According to DFT (LDA), CoNi4Si10 (space group R-3m) (+1.5% uniaxial strain along [0001]) has a cell volume per atom of 12.8 A^3/atom. At the PET-MAD-S 1.6+D3(BJ) (machine-learned potential) level, 1T-HfS2 (space group P-3m1) (+2.4% biaxial strain in the (0001) plane) shows a cell volume per atom of 23.1 A^3/atom. At the SevenNet-l3i5 (machine-learned potential) level, KGe3P3 (space group No. 26) shows a cell volume per atom of 25.7 A^3/atom. At the DFT-PBEsol level, yttrium platinum cadmium phosphide (YPt2CdP) (space group No. 129) shows a cell volume per atom of 19.0 A^3/atom.